{"compound": "orthorhombic La2Au3Ag", "space_group": "Fmmm, #69", "system": "substitutional cadmium impurity at the gold site (Cd(Au)) (site 1 of 2), site fraction 1/18", "method": "HSE06", "remark": "doubtful", "substitutional energy [eV]": 0.4}
{"compound": "stannite Cu2CdSiTe4", "system": "substitutional scandium impurity at the cadmium site (Sc(Cd)), site fraction 1/4", "method": "SevenNet-0 (machine-learned potential)", "substitutional energy [eV]": -1.3}
{"compound": "tetragonal Mg2YPt9", "space_group": "P4/mmm, #123", "system": "substitutional cadmium impurity at the magnesium site (Cd(Mg)), site fraction 1/4", "method": "AM05", "remark": "doubtful: it includes the strain energy of another functional's geometry", "substitutional energy [eV]": 1.5}
{"compound": "orthorhombic CdHgSTe", "space_group": "I212121, #24", "system": "substitutional aluminum impurity at the mercury site (Al(Hg)), site fraction 1/8", "method": "r2SCAN", "substitutional energy [eV]": -0.9}
{"compound": "Heusler MnCo2Si", "space_group": "Fm-3m, #225", "system": "substitutional indium impurity at the manganese site (In(Mn)), site fraction 1/8", "method": "PBEsol", "substitutional energy [eV]": 2.0}
{"compound": "tetragonal PtS", "system": "substitutional indium impurity at the platinum site (In(Pt)), site fraction 1/16", "method": "PET-OMat-S (machine-learned potential)", "substitutional energy [eV]": -0.1}
{"compound": "cubic Sr2ZrAlO6", "space_group": "Fm-3m, #225", "system": "substitutional tungsten impurity at the zirconium site (W(Zr)), site fraction 1/4", "method": "LDA", "remark": "doubtful: it includes the strain energy of another functional's geometry", "substitutional energy [eV]": -1.2}
{"compound": "orthorhombic NbFeIrNi", "space_group": "Pmmm, #47", "system": "substitutional platinum impurity at the nickel site (Pt(Ni)), site fraction 1/8", "method": "PBEsol", "substitutional energy [eV]": -0.4}
{"compound": "monoclinic Cs2PbZn2S4", "space_group": "C2/m, #12", "system": "substitutional chlorine impurity at the sulfur site (Cl(S)) (3-fold site), site fraction 1/12", "method": "PBEsol", "substitutional energy [eV]": 0.6}
{"compound": "monoclinic SnGe3S2Te2", "space_group": "Pm, #6", "system": "substitutional aluminum impurity at the germanium site (Al(Ge)) (next to 1 S), site fraction 1/12", "method": "MS-PBEl", "remark": "doubtful: it includes the strain energy of another functional's geometry", "substitutional energy [eV]": -0.4}
{"compound": "tetragonal Cd4HgSeTe4", "space_group": "I-4, #82", "system": "substitutional arsenic impurity at the tellurium site (As(Te)), site fraction 1/12", "method": "HSE06", "remark": "doubtful: it includes the strain energy of another functional's geometry", "substitutional energy [eV]": 1.9}
{"compound": "trigonal Mo3SnS7Te", "space_group": "P3m1, #156", "system": "substitutional chromium impurity at the molybdenum site (Cr(Mo)) (site 1 of 3), site fraction 1/9", "method": "LDA", "remark": "doubtful: it includes the strain energy of another functional's geometry", "substitutional energy [eV]": 1.3}
{"compound": "Pd3Se2", "space_group": "Cmcm", "system": "Cl substituting for Se (8-fold site), 1 in 12", "method": "HSE06", "remark": "doubtful: it includes the strain energy of another functional's geometry", "substitutional energy [eV]": 0.5}
{"compound": "RbNaMg2Bi2", "space_group": "P4mm", "system": "Li substituting for Mg, 1 in 8", "method": "PET-OMat-S (machine-learned potential)", "substitutional energy [eV]": 0.0}
{"compound": "orthorhombic In4Ga4As3Sb5", "space_group": "Pmm2, #25", "system": "substitutional selenium impurity at the antimony site (Se(Sb)) (site 2 of 5), site fraction 1/10", "method": "HSE06", "remark": "doubtful: it includes the strain energy of another functional's geometry", "substitutional energy [eV]": 0.0}
{"compound": "Sr2LuBiO6", "space_group": "P21/c", "system": "Hf substituting for Lu, 1 in 4", "method": "LDA", "remark": "doubtful: it includes the strain energy of another functional's geometry", "substitutional energy [eV]": -0.9}
{"compound": "monoclinic Be2ZnSe3", "space_group": "Cc, #9", "system": "substitutional sulfur impurity at the selenium site (S(Se)) (site 1 of 3), site fraction 1/18", "method": "PBEsol", "substitutional energy [eV]": -0.4}
{"compound": "tetragonal WPt6Au", "space_group": "P4/mmm, #123", "system": "substitutional gallium impurity at the gold site (Ga(Au)), site fraction 1/4", "method": "SevenNet-0 (machine-learned potential)", "substitutional energy [eV]": -1.8}
{"compound": "tetragonal YCoSi", "space_group": "P4/nmm, #129", "system": "substitutional scandium impurity at the yttrium site (Sc(Y)), site fraction 1/8", "method": "LDA", "remark": "doubtful: it includes the strain energy of another functional's geometry", "substitutional energy [eV]": -0.1}
{"compound": "monoclinic Bi3SbSe3", "space_group": "P21/m, #11", "system": "substitutional magnesium impurity at the bismuth site (Mg(Bi)) (next to 1 Sb and 5 Se), site fraction 1/12", "method": "MACE-MPA-0 (machine-learned potential)", "substitutional energy [eV]": -1.3}
{"compound": "tetragonal Cu2CdGeSe4", "system": "substitutional zinc impurity at the copper site (Zn(Cu)), site fraction 1/8", "method": "PBEsol", "substitutional energy [eV]": -0.2}
{"compound": "tetragonal La2Ru2GeSi", "space_group": "P4mm, #99", "system": "substitutional aluminum impurity at the silicon site (Al(Si)), site fraction 1/4", "method": "r2SCAN", "substitutional energy [eV]": 0.9}
{"compound": "ScGeTe3", "system": "substitutional selenium impurity at the tellurium site (Se(Te)) (next to 3 Ge and 3 Sc) in a sheet, site fraction 1/12", "method": "HSE06", "substitutional energy [eV]": -0.6}
{"compound": "trigonal MoP", "space_group": "P3m1, #156", "system": "substitutional gold impurity at the molybdenum site (Au(Mo)), site fraction 1/18", "method": "PET-MAD-S 1.6 (machine-learned potential)", "substitutional energy [eV]": 3.3}
{"compound": "1T-PtSe2", "system": "substitutional boron impurity at the platinum site (B(Pt)), site fraction 1/9", "method": "MS1", "remark": "doubtful: it includes the strain energy of another functional's geometry", "substitutional energy [eV]": 2.6}
{"compound": "hexagonal La3AgSiSe7", "space_group": "P63, #173", "system": "substitutional sulfur impurity at the selenium site (S(Se)) (site 1 of 3), site fraction 1/28", "method": "r2SCAN", "substitutional energy [eV]": -0.3}
{"compound": "tetragonal NbCoAl5", "space_group": "P4/mmm, #123", "system": "substitutional iron impurity at the cobalt site (Fe(Co)), site fraction 1/4", "method": "r2SCAN", "substitutional energy [eV]": 0.7}
{"compound": "T′-phase La2CuO4", "system": "substitutional phosphorus impurity at the oxygen site (P(O)) (4-fold site), site fraction 1/20", "method": "HSE06", "substitutional energy [eV]": 5.7}
{"compound": "monoclinic In2Ga4As5Sb", "space_group": "C2, #5", "system": "substitutional tellurium impurity at the arsenic site (Te(As)) (site 1 of 3), site fraction 1/10", "method": "PBEsol", "remark": "doubtful: it relaxed to a cell whose proportions differ from the given one's by over 8%", "substitutional energy [eV]": 0.4}
{"compound": "rhombohedral Mo3Co3Al2", "space_group": "R32, #155", "system": "substitutional copper impurity at the aluminum site (Cu(Al)), site fraction 1/8", "method": "r2SCAN", "substitutional energy [eV]": 1.1}
{"compound": "rhombohedral Hg3ZnTe4", "space_group": "R3m, #160", "system": "substitutional indium impurity at the zinc site (In(Zn)), site fraction 1/4", "method": "r2SCAN", "substitutional energy [eV]": 0.5}
{"compound": "rhombohedral PdNi3GeSi3", "space_group": "R3, #146", "system": "substitutional zinc impurity at the palladium site (Zn(Pd)), site fraction 1/4", "method": "PET-OMAD-S (machine-learned potential)", "substitutional energy [eV]": 1.9}